a-InGaZnO4, O atom (bonded to 2 In and 1 Ga at 1.80 to 2.39 Å), pristine structure from quench run 3; r²SCAN (remark: such values missed their lab check; a learned potential made the glass); quadrupole coupling C_Q of ¹⁷O: 4.35 MHz; field-gradient asymmetry η: 0.67